Computed values

[PET-MAD-S 1.6 (machine-learned potential)] La3Zn2 (space group I4/mmm, #139): volume = 29 Å³/atom
[LDA] Al4PAs3 (space group Pm), neutral As interstitial, 32-atom cell (remark: doubtful): net spin moment of the cell = 0.297 μB, largest spin moment on one atom = 0.104 μB
[r2SCAN] CaPtGe (space group Imm2, #44), point defect Zn_Pt, 1 in every 8 substituted: lattice constant a = 4.366 Å, lattice constant b = 7.236 Å, lattice constant c = 7.531 Å, mean distance from the doped site to its 3 nearest neighbours = 2.601 Å, change in volume per atom = 0.278 %
[AM05] RuRh7Pt4 (space group P-3m1, #164), point defect Au_Rh (site 4 of 4), 14.3% Au doping: density of states within about 0.4 eV of the Fermi level = 1.338 states/eV per atom